Computed values

Task: estimate the PBEsol+U result for CsCrSO6 in P312 (spins up-up-down).
Answer: largest on-site spin moment 1.135 μ_B and E − E(FM start) -4.399 meV per Cr atom

Q: What does PBEsol give for Bi₂InO₄F in C2/m, No. 12 (+1.6% biaxial strain in the (001) plane)?
A: The E_onset (α = 10 μm⁻¹) is 3.248 eV, the power reflection coefficient at 589 nm is 21.45 %, the refractive index at a wavelength of 589 nm is 2.725, the imaginary part of the refractive index at 589 nm is 0.003, the refractive index at a wavelength of 193 nm is 2.091 and the imaginary part of the refractive index at 193 nm is 1.659.

Task: estimate the SCAN result for AlCo3 in Pm-3m (-1.5% biaxial strain in the (001) plane).
Answer: theoretical energy band gap 0.00 eV

Q: What does HSE06 give for CsScS2 in P63/mmc?
A: The mean atomic volume is 25.8 Å³ per atom.